Simulation summary

We ran DFT (r2SCAN) on an Au dopant on a Pd site in Cs2PdTe2 (Pbam) (substitution level 1/8) and found that its substitution energy is 0.85 eV.